Calculations on W on C's site in 3C-SiC (F-43m) (charge +2, W relaxed off the site, no free-carrier scattering, 1e20 defects/cm³) with r²SCAN + T-matrix and Boltzmann transport (remark: this method missed its lab check on dopants that give free carriers; the defect's scattering is probably a little low) yield a mode-averaged phonon-defect scattering rate at ν = 2 THz of 5.1 ns⁻¹, a mode-averaged phonon-defect scattering rate at ν = 3 THz of 120 ns⁻¹, a mode-averaged phonon-defect scattering rate at ν = 4 THz of 730 ns⁻¹, a mode-averaged phonon-defect scattering rate at ν = 6 THz of 100 ns⁻¹, a mode-averaged phonon-defect scattering rate at ν = 8 THz of 200 ns⁻¹ and a mode-averaged phonon-defect scattering rate at ν = 12 THz of 150 ns⁻¹.
With transition-state theory on HSE06-D3(BJ)//r²SCAN+rVV10, we obtain for the reaction O-H* + SiH3(NSi2H6) → O-SiH2(NSi2H6)* + H2 on methyl-functionalized amorphous SiO2 (model of SiOCH) with 2.8 Si-CH3/nm² and 1.4 OH/nm² (10 Pa gas pressure, 1.45 nm² cell) (remark: r2SCAN+rVV10 missed its lab check on sticking probabilities; one patch of a glass that a learned potential made; the slab may have a lower form; with estimated vibrations) a log10 of the net turnover frequency in s⁻¹ at 150 °C, neglecting competing reactions of -9.1, a log10 of the net turnover frequency in s⁻¹ at 250 °C, neglecting competing reactions of -7.6, a log10 of the net turnover frequency in s⁻¹ at 350 °C, neglecting competing reactions of -6.6 and a log10 of the net turnover frequency in s⁻¹ at 450 °C, neglecting competing reactions of -5.8.
With r²SCAN+rVV10, we obtain for monoclinic (P21/c) Hf0.5Zr0.5O2 with Gd on 6.25% of the cation sites, Ti on 3.12% of the cation sites and compensating vacancies on 1.56% of the O sites (stress-free, one quasi-random Zr15Hf14Gd2TiO63 cell) a β of 99.1 ° and a cell volume normalised by the number of cation sites of 35.00 Å^3.
Calculations on Os on Ga's site in InGaZnO4 (P2/m) (with its cations ordered, in its lowest form at each charge) with r2SCAN (remark: not checked against measurements) yield a trap level Et − Ev (+3/+2) of 0.36 eV, a pressure coefficient of the (+3/+2) transition level relative to the valence band maximum of -35 meV/GPa and a rate of change with pressure of EC − ET for the (+3/+2) level of 55 meV/GPa.
With r²SCAN+rVV10, we obtain for a single Hf atom on free-standing graphene with an O-doped divacancy (4 rim C atoms replaced by O) (transition state for permeation through the layer) a distance from the sheet's mid-plane of 1.21 Å, a Bader partial charge of hafnium of 2.24 e, a Hf magnetic moment (Hirshfeld) of 0.00 μB, a spin moment of the whole cell (N↑ − N↓) of 0 μB, a r_min(Hf–O) of 1.89 Å and a r_min(Hf–C) of 2.12 Å.
With ωB97X-D3(BJ), we obtain for the transition state for formation of MoO2(SiH3)F and HF from MoO2F2 and SiH4 by homogeneous vapor-phase silylation (on the singlet potential energy surface) a modulus of the imaginary frequency ω‡ of 1013 cm-1, a Mo–H bond length (additional bond between the reactants) of 1.96 Å, a bond order (Mayer) of the additional Mo···H bonding interaction between the reactants of 0.20 and a Hirshfeld charge of the first reactant fragment of -0.13 e.
Calculations on the etch step (*N)2SiF2 + CF4(g) → (*N)SiF3 + *N(CF3) (CF4 breaking the Si-N back bond; once the site has reacted with 1 HF) on amorphous Si3N4 with 4.3 F and 4.3 NH per nm² (at the Si that starts bonded to F at 1.58, F at 1.58, N at 1.72 and N at 1.74 Å, whose 1.72 Å bond breaks, 1.16 nm² cell) with HSE06-D3(BJ)//r²SCAN+rVV10 (remark: not checked against measurements; one patch of a glass that a learned potential made; one site of one small amorphous model; the surface is metastable, as it has a lower form) yield an adsorption energy E_ads before reaction (negative = exothermic) of -0.24 eV.
Calculations on the dissociation of adsorbed CH3CH(CH2)CH3 into adsorbed CH3C(CH2)CH3 and H on the Al/Rh-terminated RhAl(110) surface with rev-vdW-DF2 (remark: not checked against measurements) yield a reaction energy with each species adsorbed separately of -0.41 eV.
Calculations on the open step along [11-2] on the (111) surface of iridium (No. 225) (no reconstruction, monolayer-high, from the (354) vicinal surface with 10.8 Å wide terraces) with RPBE on rescaled PBEsol geometries (remark: the same calculation in r2SCAN+rVV10 missed its lab check) yield a formation energy per step-edge period of 1154 meV and a step energy per unit length of 242.3 meV/Å.
With ωB97X-D3(BJ), we obtain for gaseous AlHCl2 (name: dichlorohydridoaluminium) a ZPE correction of 0.274 eV.
With ωB97M-V//ωB97X-D3(BJ), we obtain for gaseous CFBr2⁻ (anion of: dibromofluoromethyl radical) a lowest-energy spin multiplicity of 1.
Calculations on [Ir(OH)4(H2O)2]- in aqueous media (octahedral structure, 2S + 1 = 1) with ωB97M-V/SMD//B3LYP-D4 with 12 explicit outer waters yield an avg. total IAO charge on outer H₂O of -0.53 e.